DFT-r2SCAN predicts that an In atom (with a share of the trapped electrons; neighbours O at 2.06, 2.22, 2.28 and 2.31 Å; nearest metal Ga at 2.62 Å; 1.58 Å from the defect) at an O vacancy (charge 0; the missing O was bonded to 2 In and 2 Ga; nearest metals In at 1.6 Å, Ga at 2.0 Å, Ga at 2.4 Å, In at 2.6 Å and Zn at 2.9 Å) in amorphous InGaZnO4 (a-InGaZnO4) (remark: a learned potential made the glass) has a change in s-orbital occupation in the atomic sphere relative to the same atom in the defect-free structure of 0.17.